First-principles data

Q: What does r2SCAN meta-GGA give for NaVMoO6 (Cm)?
A: The density is 3.82 g/cm³, the energy above competing phases is 3 meV/atom and the cohesive energy is 5.47 eV/atom.